DFT results

Crystal; Space group; System; Functional; Donor ionisation energy E_CBM − ED from the DD-RSH-CAM hybrid functional [eV]; Defect acceptor level above the VBM (DD-RSH-CAM) [eV]; Deepest defect level from the nearest band edge (DD-RSH-CAM) [eV]
CaGa₂O₄; P2₁/m; hydrogen interstitial (Hᵢ); the study of a defect in DD-RSH-CAM (on r²SCAN's structures); 1.21; 5.54; 1.21